DFT results

SiHBr3(ads) → SiHBr2(ads) + Br(ads) on C54-TiSi2(131) (Si/Ti termination, a < b < c)
functional: r2SCAN+rVV10//rev-vdW-DF2
remark: not checked against measurements
ΔE_rxn (species adsorbed separately): -2.33 eV

reaction Mo(cyclo[CCHCHCHCHCH])(C6H6)* → Mo(C6H6)* + cyclo[CCHCHCHCHCH]* on Mo/Si-terminated tetragonal MoSi2(110)
functional: RPBE//rev-vdW-DF2
remark: this method puts whole depositions too far uphill
ΔE_rxn (species adsorbed separately): 0.25 eV

loss of one hydrogen atom from CH3* to give CH2* + H* on Rh(211) precovered with CH3 at 7.5 per nm², slab area 1.07 × 10⁻¹⁴ cm² per cell
functional: r2SCAN+rVV10//rev-vdW-DF2
remark: not checked against measurements; an adsorbed state may be short-lived; the slab's lower magnetic state isn't used
ΔE_rxn (species adsorbed separately): -0.29 eV

*CH2NH2 decomposition to *CH2 + *NH2 over the Ni/Si-terminated (010) facet of NiSi (lattice constants b < a < c)
functional: r2SCAN+rVV10//rev-vdW-DF2
remark: not checked against measurements
ΔE_rxn (species adsorbed separately): -0.50 eV